Calculated properties

At the N12 level, tetragonal CoRhZr₄ (No. 97) shows a cell volume per atom of 18.6 Å3/atom.

As measured, UAs (Fm-3m) has a formation enthalpy of -234.3 kJ/mol (298 K). According to MACE-MPA-0 (machine-learned potential), hexagonal UAs (uranium arsenide) (No. 194) has a formation energy per atom of -0.26 eV atom⁻¹.

According to rev-vdW-DF2, tetragonal LiO₂Br (No. 138) has a C11 of 43.56 GPa, a C12 of 30.53 GPa, a C13 of 19.30 GPa, a C33 of 26.92 GPa and a C44 of -4.18 GPa.

At the HSE level, cubic MnK₂I₆ (No. 225) shows a total magnetic moment per atom of 0.34 μB per atom.